{"formula": "WSiC2", "sg": "I-42d, no. 122", "xc": "MACE-MPA-0 (machine-learned potential)", "shear modulus (Hill average) [GPa]": 61.53, "Young's modulus (Hill average) [GPa]": 166.9, "elastic constant C11 [GPa]": 287.6, "elastic constant C12 [GPa]": 185.1, "elastic constant C13 [GPa]": 160.2, "elastic constant C33 [GPa]": 203.8}
{"formula": "Zn4S3Te", "sg": "Cm, no. 8", "xc": "Stillinger-Weber (force field)", "shear modulus (Hill average) [GPa]": 33.50, "Young's modulus (Hill average) [GPa]": 88.94, "Poisson's ratio (Hill average)": 0.328, "longitudinal speed of sound in a polycrystal [km/s]": 5.366, "transverse speed of sound in a polycrystal [km/s]": 2.717, "elastic Debye temperature [K]": 322.6}
{"formula": "In3As2Sb", "sg": "P3m1, no. 156", "xc": "SevenNet-l3i5 (machine-learned potential)", "shear modulus (Hill average) [GPa]": 17.26, "Young's modulus (Hill average) [GPa]": 45.69, "elastic constant C11 [GPa]": 67.72, "elastic constant C12 [GPa]": 31.89, "elastic constant C13 [GPa]": 29.09, "elastic constant C33 [GPa]": 73.25}
{"formula": "Fe5Pt3Ni2", "sg": "P4/mmm", "xc": "SevenNet-0 (machine-learned potential)", "shear modulus (Hill average) [GPa]": 61.35, "Young's modulus (Hill average) [GPa]": 166.4, "elastic constant C11 [GPa]": 280.2, "elastic constant C12 [GPa]": 133.8, "elastic constant C13 [GPa]": 157.5, "elastic constant C33 [GPa]": 284.4}